HSE06 hybrid DFT run on MgCaCs2Sb2 in P-4m2 finished: calculated energy gap = 1.81 eV
r2SCAN meta-GGA run on Hf3Au4Al2 in C2/m finished: calculated energy gap = 0.00 eV
r2SCAN meta-GGA run on PdAg3F6 in P21/c finished: calculated energy gap = 0.40 eV
HSE06 hybrid DFT run on BiHgBaK in F-43m finished: calculated energy gap = 1.05 eV
HSE06 hybrid DFT run on RbBeInF6 in P21/m finished: calculated energy gap = 7.34 eV
HSE06 hybrid DFT run on ZrAc2N2S2 in I4/mmm finished: calculated energy gap = 1.90 eV
HSE06 hybrid DFT run on TbNdTl2S4 in P2/m (remark: 4f levels left out) finished: calculated energy gap = 2.11 eV
HSE06 hybrid DFT run on KZnUN3 in P21/m finished: calculated energy gap = 2.34 eV
HSE06 hybrid DFT run on C10H9Cl4N3Pt in P21/m finished: calculated energy gap = 2.18 eV
HSE06 hybrid DFT run on RuTiSr3O7 in I4mm finished: calculated energy gap = 0.00 eV
r²SCAN+U run on Ac2CuMnO6 in C2/m finished: calculated energy gap = 0.00 eV
HSE06 hybrid DFT run on C6H5N3O2 in P212121 finished: calculated energy gap = 2.61 eV
r2SCAN meta-GGA run on Rh7Ti in Fm-3m finished: calculated energy gap = 0.00 eV
r²SCAN+rVV10 run on DyLa2Rb3Se6 in C2/m (remark: 4f levels left out) finished: calculated energy gap = 2.47 eV
r²SCAN+U+rVV10 run on TiKRb2Br6 in Pmmn finished: calculated energy gap = 1.60 eV
GW (G0W0@r²SCAN) run on disilver hydrogen phosphate in P3112 finished: calculated energy gap = 3.53 eV